monoclinic LaCu$_2$Bi$_2$S$_2$O$_4$ (space group #12), Cl replacing S (Cl$_{\mathrm{S}}$), 1 out of 8 by SG4 -> D(E) averaged from about 0.4 eV below to about 0.4 eV above E$_F$ 0.284 states/eV per atom